Computed values

[GGA-PBEsol] Sc3InGaN5 (Imm2): hole mass (harmonic mean over directions) = 0.501 m_e
[LDA] C7BrF4N (Pna21), at 1 GPa: hole mass (harmonic mean over directions) = 2.956 m_e
[r²SCAN] Ga2STe2 (Imm2), (100)-plane biaxial strain: -1.5% (remark: doubtful: two programs disagree under PBEsol): hole mass (harmonic mean over directions) = 0.323 m_e
[LDA] BaHfN2 (P4/nmm) (remark: doubtful): hole mass (harmonic mean over directions) = 0.462 m_e
[r²SCAN] CaSnC2O6 (R-3), +3% biaxial strain in the (0001) plane, other dimensions held: hole mass (harmonic mean over directions) = 2.695 m_e, energy relative to the unstrained cell = 12.98 meV/atom, mean in-plane stress, positive in tension = 5.382 GPa
[AM05] La2SiO5 (C2/c), (001)-plane biaxial strain: +1.5%: hole mass (harmonic mean over directions) = 2.563 m_e
[rVV10] C3H12GaN (R3m), P = 4 GPa (remark: doubtful): hole mass (harmonic mean over directions) = 1.341 m_e
[r²SCAN] MgZnMo2N4 (P-3m1), -3.6% uniaxial strain along [0001], other dimensions held: hole mass (harmonic mean over directions) = 0.620 m_e, energy relative to the unstrained cell = 26.67 meV/atom, uniaxial stress, positive in tension = -24.66 GPa
[r2SCAN+D3(BJ)] C10H8N2 (P2_1/c), under uniaxial strain of +3% in the [001] direction (remark: doubtful): hole mass (harmonic mean over directions) = 3.537 m_e
[TPSS] InScN2 (Pmc2_1): hole mass (harmonic mean over directions) = 1.603 m_e
[rVV10] C5H6IN3O2 (P2_12_12_1), P = 1 GPa (remark: doubtful): hole mass (harmonic mean over directions) = 7.992 m_e
[r²SCAN] RbSbTe2 (R3m): hole mass (harmonic mean over directions) = 1.023 m_e, shear modulus (Hill average) = 15.43 GPa, Young's modulus (Hill average) = 39.08 GPa, elastic constant C11 = 47.25 GPa, elastic constant C12 = 17.63 GPa
[HSE12s] K3Tl3H4F2 (C2) (remark: doubtful: the gap is so narrow that the bands may be inverted): hole mass (harmonic mean over directions) = 0.279 m_e
[GGA-PBEsol] LaLuV2O8 (I-4m2) (remark: doubtful): hole mass (harmonic mean over directions) = 1.575 m_e
[mBJ] BaSc2Te4O12 (P-1): hole mass (harmonic mean over directions) = 1.769 m_e
[r²SCAN] Ga5NP4 (Imm2): hole mass (harmonic mean over directions) = 0.340 m_e
[mBJ] Ba5TaSb3O15 (P3m1): hole mass (harmonic mean over directions) = 1.915 m_e
[r2SCAN+D3(BJ)] GeBiTe3 (P-31m): hole mass (harmonic mean over directions) = 0.372 m_e
[GGA-PBEsol] CaHgPH (R-3m): hole mass (harmonic mean over directions) = 0.272 m_e, shear modulus (Hill average) = 37.19 GPa, Young's modulus (Hill average) = 91.90 GPa, elastic constant C11 = 121.6 GPa, elastic constant C12 = 43.57 GPa
[r2SCAN+D3(BJ)] C15H15N3O2 (P-1), at 1 GPa: hole mass (harmonic mean over directions) = 2.420 m_e
[LDA] Cd3ZnSe4 (R3m): hole mass (harmonic mean over directions) = 0.161 m_e, shear modulus (Hill average) = 15.27 GPa, Young's modulus (Hill average) = 42.56 GPa, elastic constant C11 = 91.10 GPa, elastic constant C12 = 53.98 GPa
[HSE06+D3(BJ)] Si2H2Cl4 (P21/c) (remark: doubtful): hole mass (harmonic mean over directions) = 5.541 m_e
[r²SCAN] TlRbLa2O4 (P-6m2) (remark: doubtful): hole mass (harmonic mean over directions) = 1.949 m_e
[mBJ] Al4PAsBiSb (Pm): hole mass (harmonic mean over directions) = 0.216 m_e
[GGA-PBEsol] CaTiAs2O8 (C2/m), in the CaTiP2O8 lattice (remark: doubtful): hole mass (harmonic mean over directions) = 2.416 m_e
[GGA-PBEsol] ScGaB2O6 (R-3), in the LuScB2O6 lattice: hole mass (harmonic mean over directions) = 2.141 m_e
[MGGAC] HgInTeI (P3m1), (0001)-plane biaxial strain: -1.6%: hole mass (harmonic mean over directions) = 0.451 m_e
[MGGAC] KPbCoH6 (Cm) (remark: doubtful): hole mass (harmonic mean over directions) = 1.927 m_e
[r²SCAN] ilmenite-type ZnTiO3, under uniaxial strain of -1% in the [0001] direction (remark: doubtful): hole mass (harmonic mean over directions) = 1.460 m_e
[PBEsol+D3(BJ)] Ba2Lu2O5 (Ima2) (remark: doubtful): hole mass (harmonic mean over directions) = 0.848 m_e
[GLLB-SC] RbAlP (C2/m), under uniaxial strain of +0.8% in the [010] direction: hole mass (harmonic mean over directions) = 0.572 m_e
[GGA-PBEsol] MgHg2ZnTe4 (Pmm2), under uniaxial strain of -2% in the [001] direction: hole mass (harmonic mean over directions) = 0.089 m_e, energy relative to the unstrained cell = 1.002 meV/atom, uniaxial stress, positive in tension = -0.476 GPa